Computed values

crystal; symmetry; case; theory; remark; result; experiment
orthorhombic SiS2; Ibam, orthorhombic; ε_biax = +1.6% in the (001) plane; PBE+D3(BJ); -; "maximum first-shell Si–neighbour separation r_max 2.143 Å; perpendicular strain ε⊥ along the (001) normal -0.012 %"; -
B2 W0.5Mo0.5; -; -; SCAN; -; "density of states within about 0.2 eV of the Fermi energy 0.458 states/eV per atom; energy difference ΔE with respect to the Ama2 phase -118.6 meV atom⁻¹"; -
PbMg4Si; R3m, rhombohedral; -; MACE-MPA-0 (machine-learned potential); -; volume 24.2 Å^3/atom; -
FeMgO3; R-3, rhombohedral; ε_biax = -1% in the (0001) plane; SevenNet-l3i5 (machine-learned potential); -; volume 10.3 Å^3/atom; -
SnGeSi2O8; Imm2; at 5 GPa; r²SCAN; -; calculated energy band gap 3.60 eV; -
TaSi2C3; P3m1, trigonal; -; rSCAN; -; density of states within about 0.4 eV of the Fermi energy 0.190 states/eV per atom; -
Ga2InP3; P3m1, trigonal; -3.6% (11-20) biaxial strain, out-of-plane dimension fixed; PBE; -; calculated energy band gap 0.97 eV; -
Zn3SnS4; P4/mmm, tetragonal; -; PET-OMat-S (machine-learned potential); -; E_f -0.41 eV/atom; -
MgZnAl4O8; Cm; -0.75% biaxial strain in the (001) plane; rigid-ion Morse (force field); -; volume 9.5 Å^3/atom; -
Co7PtGe7Si; Cm, monoclinic; -; PBEsol; -; volume 13.0 Å^3/atom; -
HfCdCu2O4; I4mm, tetragonal; -; MS2; -; density of states within about 0.2 eV of the Fermi energy 0.270 states/eV per atom; -
MgCd2S3; P3m1, trigonal; -; PET-MAD-S 1.6 (machine-learned potential); -; volume 24.4 Å^3/atom; -
ordered Hf0.5Ti0.5O2; I-4m2, tetragonal; ε_biax = +1.5% in the (110) plane; PBE; doubtful; mh* (harmonic average over directions) 3.012 m₀; -
wurtzite GaN; P63mc, hexagonal; at the lattice parameters of AlN; PBE; -; calculated minimum direct band gap 2.391 eV; unstrained GaN (hexagonal, P63mc): band gap 3.36 eV (300 K)
FePtAs; P-62m; -; SevenNet-l3i5 (machine-learned potential); -; E_f -0.04 eV/atom; -
SbGaPAs; Pm; -; PBE; -; volume 25.8 Å^3/atom; -
Si5Ge2Sn3; R3m; -4.5% biaxial strain in the (0001) plane; GFN1-xTB (tight binding); -; "ΔE vs. the undeformed cell 26.52 meV atom⁻¹; direction-averaged in-plane stress σip (positive for tension) -2.797 GPa"; -
Sn2Co2Cu3Ag; R3m, rhombohedral; -; PBEsol; -; magnetization M 0.06 μ_B/atom; -
Li2CdSiO4; C2/m; -2.4% biaxial strain in the (001) plane; PBEsol; -; "maximum first-shell Si–neighbour separation r_max 1.855 Å; perpendicular strain ε⊥ along the (001) normal 1.399 %"; -
Ni3PtSi4; Pm, monoclinic; ε_biax = +1.5% in the (001) plane; r²SCAN; -; "maximum first-shell Pt–neighbour separation r_max 2.770 Å; perpendicular strain ε⊥ along the (001) normal -1.372 %"; -
Cu2Cs2Cl3Br3; Cm, monoclinic; -; LDA; doubtful; largest local magnetic moment (spin contribution) 0.000 Bohr magnetons; -
ordered Sn0.25Ge0.375Si0.375; Cm, monoclinic; -; GFN1-xTB (tight binding); -; bulk modulus B 72 GPa; -
SnCdSb2; R3m, rhombohedral; uniaxial [1-100] strain of +1.5%, laterally clamped; MACE-MPA-0 (machine-learned potential); -; "ΔE vs. the undeformed cell 1.421 meV atom⁻¹; stress along the uniaxial loading direction (positive for tension) 0.840 GPa"; -
Co3TaLi4O8; R-3m, rhombohedral; -; r2SCANh; -; magnetization M 0.62 μ_B/atom; -